Computed values

| Formula | Case | Method | Remark | Change in the ferromagnetic slab's spin moment on coating [μB per molecule] |
|---|---|---|---|---|
| unmodified cobalt (0001) | ordered monolayer of the phosphonic acid C11H25O3P (R-PO(OH)2 → RPO3H* + ½ H2, R = undecyl), Γ = 4.76 molecules nm⁻², 1/cell | optB88-vdW on rev-vdW-DF2 geometries | not checked against measurements; uncertain by about 0.2 μB | 0.0 |